Simulation summary

Within LDA, trigonal Mg6S3SeTe2 in No. 156 is found to have a harmonic mean of the directional hole effective masses of 0.458 m0. Within vdW-DF-C09, MgHgSe2 in R3m (+0.8% biaxial strain in the (0001) plane) is found to have a computed Eg^dir of 0.358 eV. Within HSE06@PBE, β-quartz GeO2 in No. 180 is found to have a computed band gap Eg of 4.83 eV. As measured, GeO2 (rutile, P42/mnm) has a band gap of 4.68 eV. orthorhombic RuNb2WC4 in No. 25 was studied in PW91, where its average DOS within approximately ±0.2 eV of the Fermi level equals 0.412 states/eV per atom.